Computed values

PBEsol + Boltzmann transport with a constant mean free path gives TlMo3Te3 (space group P63/m) (r2SCAN structure) (remark: not checked against measurements; without dispersion, so weakly bound layers or chains may lie too far apart; its Fermi surface is small, so slight doping could change this greatly) a transverse orbital magnetoresistance Δρ/ρ at Bλ = 100 T nm (averaged over three axes) of 0.84 %, a transverse orbital magnetoresistance Δρ/ρ at Bλ = 1000 T nm (averaged over three axes) of 58 %, an ordinary (orbital) longitudinal magnetoresistance averaged over three axes at a field–mean-free-path product of 100 T nm of 0.52 % and an ordinary (orbital) longitudinal magnetoresistance averaged over three axes at a field–mean-free-path product of 1000 T nm of 29 %. r2SCAN+rVV10 predicts that the reaction O-Zr(C5H5)(NMe2)2* + O3 → O-Zr(NMe2)2(C5H5O3)* (oxidant's insertion; following O-H* + ZrCp(NMe2)3 → O-Zr(C5H5)(NMe2)2* + HNMe2; the grafted Zr is bonded to one O of the surface) on α-cristobalite SiO₂(101) with 4.9 single Si-OH groups per nm² (lateral cell area of 1.63 nm²) (remark: not checked against measurements; an electron probably moves on adsorption; the surface has already gained unpaired spins) has an energy of adsorption before reaction, with negative values for bound states of -0.93 eV. r2SCAN+rVV10 predicts that rutile TiO2 with 1 Al for Ti and 1 Cl for O in 8 formula units (lowest arrangement found, stress-free, space group Cm) (remark: not checked against measurements) has an average bond length d_av of Al of 1.909 Å, a shortest Al bond length of 1.833 Å, an effective co-ordination number of aluminum of 5.3, a maximum displacement of aluminum atoms from their ideal sites of 0.20 Å, an average bond length d_av of Ti of 1.935 Å and a shortest Ti bond length of 1.793 Å. r2SCAN+rVV10 gives the reaction SiH3Cl(g) → SiH2Cl* + H* (dissociative adsorption) at the two atoms of one dimer (bare Ge and bare Ge) on clean Si(001)-2×1 (2.36 nm² cell) a d_Si-Ge (new bond, final state) of 2.37 Å and a d_H-Ge (new bond, final state) of 1.54 Å. r2SCAN+rVV10 predicts that perovskite SrTiO₃ with 3 Sr replaced by Ba in a supercell of 4 formula units (lowest arrangement found, (111) film at +2% biaxial strain, space group Pm, pseudocubic axes a ≤ b ≤ c) (remark: this method missed its lab check; for one orientation of the dopants; the cell is polar, so this may be a frozen ferroelectric's response; r2SCAN+rVV10 missed a lab check of how strain shifts anatase's soft mode; omits the quantum motion that keeps real SrTiO3 non-polar) has a frequency of the a-polarised soft phonon of 158 cm-1, a soft TO mode frequency for E ∥ b of 151 cm-1, a frequency of the soft mode polarized along c of 151 cm-1, a relative contribution of the soft mode to the lattice dielectric constant along a of 0.13, a relative contribution of the soft mode to the lattice dielectric constant along b of 0.15 and a ratio of the soft-mode dielectric strength to the ionic permittivity along c of 0.15. r2SCAN+rVV10 gives the band of the Mo-Cl stretch of Cl bonded to Mo (mixed with the Ru-O stretch of O bonded to Mo and Ru; one mode per cell) at the reacting site after the step MoO2Cl2 → MoO2Cl* + Cl* on bare Ru(0001) (1.0 nm² cell) (remark: the product may have lower forms) an average bond length for the stretching mode of 2.265 Å, a Cartesian harmonic force constant k coupling the two atoms along their bond of 14.0 eV/Å² and a contribution of the assigned motion to the band of 60 %. r2SCAN-D4//ωB97X-D3(BJ) gives gaseous ZnBr (name: zinc monobromide) (remark: not checked against measurements) a vertical IP of 8.99 eV, an AIE of 8.89 eV, an EA_vert of 1.90 eV, an adiabatic electron affinity (AEA) of 2.12 eV and an anion VDE of 2.57 eV. r2SCAN meta-GGA gives Th segregant at the Σ11 (113)[11̄0] STGB in fcc Ir (segregation site: most compressed Ir, boundary area per solute atom = 0.86 nm²) (remark: this method missed its lab check) a solute binding energy relative to a substitutional site in bulk Ir, negative if bound of -0.03 eV. optB88-vdW//r2SCAN+rVV10 gives the reaction O-[C5H13O2Si]* + Ru(EtCp)2 → O-Ru(EtCp)* + [C5H13O2Si]EtCp* (Ru(EtCp)2 = bis(ethylcyclopentadienyl)ruthenium) at a full inhibitor layer of trimethoxy(propyl)silane (bound by Si(nPr)(OMe)3 + H* → SiC5H13O2* + CH4O; 2.5 per nm²), less one molecule per cell, on amorphous HfO₂ surface bearing 6.7 OH groups per nm² (slab cell with a surface area of 1.19 nm²) (remark: not checked against measurements; from a constrained structure, not a true saddle; one patch of a glass that a learned potential made) an energy of the transition state with respect to the separated reactants of 4.35 eV and an E_a from the adsorbed state of 5.62 eV. RPBE gives the hcp Ru(0001) / D513 Cu2Al3(11-20) junction (bottom layer named first, 11:2 surface-cell coincidence, residual strain ≤ 2%, close-packed rows at 1° to those of the preceding crystal) (remark: the same calculation in r2SCAN missed its lab check; an idealized interface) a work of adhesion between lower ruthenium and upper Cu₂Al₃ of 3.19 J/m^2. rev-vdW-DF2 gives the reaction cyclo[C(CH2CH3)(SiCl)CHCHCHCH]* → (EtCp)* + SiCl* on Si-terminated NiSi2(111) (remark: not checked against measurements) a Δ_rE for separately adsorbed species of 0.19 eV. PBEsol + Boltzmann transport predicts that clean, atomically flat CsCl-type RuSi(110) surface (1×1 surface unit cell) (remark: the same calculation in r2SCAN missed its lab check on pure metals) has a 1 - p (0 for a specular surface) of 0.251, a Δρ·d per surface, thick-film limit, averaged over current directions of 7.79 μΩ cm nm, a Δρ·d per surface, thick-film limit, I ∥ [001] of 2.99 μΩ cm nm, a Δρ·d per surface, thick-film limit, I ∥ [11̄0] of 12.53 μΩ cm nm, a degree of diffuse electron scattering 1 - p without relaxation (0 when purely specular) of 0.337 and a thickness-normalized surface resistivity contribution, Δρ·t per surface, thick film, hypothetical perfectly diffuse surface of 31.03 μΩ cm nm. LAK on r2SCAN geometries predicts that InGaZnO₄:Zr (R3m) at a doping concentration of 7.7×10²⁰ cm⁻³ (6.25% of In replaced) (non-SOC calculation, crystal with distinct Ga and Zn layers, ordered array of charge-neutral dopants, undoped lattice constants from r2SCAN) (remark: not checked against measurements) has a rigid-band Fermi level above the CBM of the pristine host at the same electron density of 0.971 eV and a D(E_F) for rigid bands of the pure host at matched electron density of 1.5e+21 per eV per cm³. HSE06 on r2SCAN+rVV10 geometries gives a free-standing (001) film of 8 cation layers cut from anatase (I41/amd) TiO2 (bare) (remark: not checked against measurements; the k-mesh can miss a band edge) an IP (average of both sides) of 7.50 eV, an electron affinity E_vac − E_C (avg. of both sides) of 4.23 eV and a computed band gap E_g (counting any surface states) of 3.27 eV. RPBE on rescaled r2SCAN geometries predicts that a freestanding 0.64 nm thick membrane with (100) surface orientation, made of cubic titanium mononitride (TiN) (space group Fm3̄m) (slab of 3 atomic layers, ordered O adlayer (5.6 atoms/nm²) on the top surface) (remark: this method missed its lab check on elements' work functions; partly reconstructed from the ideal cut) has a mean work function φ (upper and lower surfaces) of 4.76 eV. r2SCAN+rVV10 + harmonic transition-state theory on rescaled r2SCAN geometries and vibrations gives O interstitial migration in cubic platinum dialuminide (PtAl₂) (space group Fm3̄m) (remark: not checked against measurements; a lower, broken-up form of the interstitial isn't counted) a base-10 logarithm of the diffusivity D (m²/s) at 100 °C of -10.2, a base-10 logarithm of the diffusivity D (m²/s) at 400 °C of -8.8, a base-10 logarithm of the diffusivity D (m²/s) at 800 °C of -8.2, an activation energy for diffusion from the Arrhenius slope at 400 °C of 0.22 eV and a base-10 logarithm of the Arrhenius prefactor for diffusion in m²/s at 400 °C of -7.2. r2SCAN + Landauer transport gives Ru at the Σ5 (310)[001] symmetric tilt grain boundary in fcc Cu (substitutional at Cu site, 1.24 solute atoms/nm²) (remark: this method missed its lab check on pure metals' clean boundaries; what a magnetic solute adds depends strongly on the functional; the functionals differ on the solute's moment; may not be converged) a segregation-induced change in GB specific resistance of 0.118 fΩ m², a specific resistance of 0.271 fΩ m², a mean reflection coefficient for electrons of 23.6 % and a specific Landauer conductance (per unit area) of 0.8736 ×10¹⁵ S/m². r2SCAN+rVV10 predicts that the reaction Si-N + NH3 → Si-NH2 + H-N of one molecule with one Si-N bond in amorphous Si3N4 (lowest found in a search over such bonds) (remark: barely checked against measurements; a learned potential made the glass; probably about 0.2 eV too low, to judge by coupled cluster on molecules; the attacked bond doesn't fully break) has a transition-state energy relative to the gas-phase molecule and pristine glass of 0.58 eV. RPBE predicts that Ir self-diffusion along the coincidence interface of Ir(111) with N-terminated wurtzite AlN(000-1) (matched at 4:3 surface cells, rotated by 30°, AlN strained by 1% and 1%) (remark: the same calculation in r2SCAN missed its lab check; an idealized interface) has an E_f(V_Ir) of 1.52 eV and an E_f(Ir_i) of 0.58 eV. r2SCAN+rVV10 gives rock salt Al0.67Sc0.33N with Ca on 6.25% of the cation sites and compensating vacancies on 2.08% of the N sites (stress-free, one quasi-random Al29Sc16Ca3N47 cell) (remark: this method missed its lab check) an energy difference from the wurtzite phase, E − E_wurtzite of 97.4 meV per formula unit. HSE06 on r2SCAN geometries predicts that an O atom (bonded to 1 In, 1 Ga and 1 Zn; 3.53 Å from the defect) at an O vacancy holding one H (charge -1; as H on metal; the missing O was bonded to 2 In and 1 Ga; nearest metals Ga at 1.8 Å, In at 2.2 Å, In at 2.2 Å, Ga at 3.4 Å and In at 3.5 Å) in amorphous phase of In-Ga-Zn-O with 2:3:1 cation stoichiometry (remark: such values missed their lab check; a learned potential made the glass; it may ionize in a larger cell; metals trap two of the electrons, and in HSE06 such forms are almost never as stable as charge +1; includes a lasting rearrangement of the glass; the sign means little, as η is near 1) has a ¹⁷O quadrupole coupling constant (C_Q) of 4.09 MHz. RPBE predicts that the Σ37 (610)[001] symmetric tilt grain boundary in bcc W (remark: the same calculation in r2SCAN missed its lab check) has an excess energy of the grain boundary per unit area of 2.142 J/m^2. PBEsol on rescaled r2SCAN geometries predicts that interstitial F (Fᵢ) in cubic cobalt aluminide (CoAl) (space group Pm3̄m) (ground-state configuration, F adjacent to 2 Al and 2 Co, F₂ gas as the F reservoir) (remark: not checked against measurements; run without spin, though r2SCAN would give the crystal moments) has a solution energy without ZPE correction of 1.29 eV and a dissolution energy with r2SCAN zero-point correction of 1.33 eV. ωB97M-V//ωB97X-D3(BJ) predicts that the gas-phase silylation RuOF4 + SiH4 → RuO(SiH3)F3 + HF (remark: not checked against measurements; a species has a lower, rearranged form) has a 298 K reaction enthalpy of -114.5 kJ/mol, a reaction free energy ΔG at 100 °C and 1 bar of -122.4 kJ/mol, a reaction free energy ΔG at 200 °C and 1 bar of -124.6 kJ/mol, a reaction free energy ΔG at 300 °C and 1 bar of -127.0 kJ/mol and a reaction free energy ΔG at 400 °C and 1 bar of -129.6 kJ/mol. r2SCAN with a full core hole predicts that an O atom (neighbours Ga at 1.86 Å (which has 4 O), Zn at 2.07 Å (4 O), Zn at 2.09 Å (4 O), In at 2.19 Å (5 O); 2.15 Å from the defect) at an O vacancy (charge 0; the missing O was bonded to 1 In, 1 Ga and 1 Zn; nearest metals In at 1.9 Å, Zn at 2.0 Å, Ga at 2.0 Å, Zn at 3.2 Å and Zn at 3.3 Å) in amorphous phase of In-Ga-Zn-O with 1:1:4 cation stoichiometry (1 eV line broadening, absolute energy scale set by the measured peak of ZnO) (remark: such values missed their lab check; a learned potential made the glass; it may ionize in a larger cell) has an onset energy of the oxygen K-edge NEXAFS spectrum at the 0.25 Mb level of 531.79 eV, a centroid energy of the O K-edge absorption spectrum between 528 and 548 eV of 538.74 eV, an O K-edge XANES peak energy (peak 1 of 3) of 533.6 eV, a position of the 2nd of 3 oxygen K-edge absorption peaks of 538.3 eV and an O K-edge XAS peak energy E_peak (3rd of 3) of 542.3 eV. r2SCAN meta-GGA predicts that ZrO₂ (Pca2₁) doped with Ti at 6.25% of the cation sublattice (0 GPa, Zr₃₀Ti₂O₆₄ quasirandom supercell, single configuration) (remark: not checked against measurements) has an isotropic aggregate bulk modulus, (K_V + K_R)/2 of 170 GPa and a Hill average of the shear modulus, μ_H of 98 GPa. DD-PBE0 gives an interstitial O2 molecule in amorphous In-Ga-Zn oxide (In:Ga:Zn = 5:1:6) (at a site beside a void where it rests at charge 0 as a triplet O2 molecule, with O bonded to no metal, and O bonded to no metal) (remark: a learned potential made the glass; not checked against measurements, and a related check on crystals missed; one site in one model; includes a lasting rearrangement of the glass) an effective U of the defect of 0.40 eV. rev-vdW-DF2 gives hexagonal rhodium monoboride (RhB) (space group P6₃/mmc) (remark: not checked against measurements) a ΔH_f of -0.38 eV/atom. ωB97M-V/C-PCM//B3LYP-D4 gives Si–Ge bond cleavage in SiH(GeH₃)₂-GeH₃ (a cluster model of SiGe) by HF₂⁻ in aqueous solution (3 additional explicit H₂O, etchant at 1 mol L⁻¹, associative reaction path) (remark: this method missed its lab check) a G(reactant complex) − G(separated reactants) at 25 °C of 39.8 kJ/mol, a free energy of TS1 with respect to the isolated reactants at 25 °C (Si–F formation with 2 H transfers) of 74.7 kJ/mol, a relative Gibbs energy of intermediate 1 (adduct, 25 °C, separated reactants = 0) of 58.9 kJ/mol, a Gibbs free energy change at 25 °C from the separated reactants to the second intermediate, with the bond broken and a new group bonded to the central atom of 82.6 kJ/mol, a third transition-state free energy at 25 °C for silicon–fluorine bond formation with hydrogen transfer, referenced to infinitely separated reactants of 88.2 kJ/mol and a Gibbs free energy change ΔG from the free reactants to the 3rd intermediate (bond broken, central atom bearing a new group) at 25 °C of 93.8 kJ/mol. r2SCAN meta-GGA predicts that an O atom (bonded to 2 In and 1 Ga; 3.86 Å from the defect) at interstitial H (charge -1; as a hydroxyl; nearest metals In at 2.6 Å, In at 2.6 Å, In at 2.8 Å, Zn at 3.1 Å and In at 3.2 Å) in amorphous In-Ga-Zn oxide (In:Ga:Zn = 2:2:1) (remark: such values missed their lab check; a learned potential made the glass; metals trap two of the electrons, and in HSE06 such forms are almost never as stable as charge +1; includes a lasting rearrangement of the glass; the sign means little, as η is near 1) has a ¹⁷O quadrupole coupling constant (C_Q) of -3.60 MHz and an electric field gradient asymmetry parameter of 0.97. rev-vdW-DF2 predicts that Rh(211) with adsorbed CH₃CH₂CHCH₂ has a ΔZPE of adsorption of -0.02 eV, a q_ads (Bader) of -0.07 e, an adsorbate-induced work function change, one adsorbate per 1.07 nm² of -0.79 eV and a highest harmonic vibrational frequency of the adsorbate of 3041 cm-1. ωB97M-V//ωB97X-D3(BJ) predicts that NH₂⁻ formation from gaseous WF₃(NH₂) by electron-induced ion-pair dissociation, leaving WF₃⁺ (remark: not checked against measurements; a ground state's spin is unsure; spin-contaminated) has a thermochemical threshold at 0 K of 11.51 eV.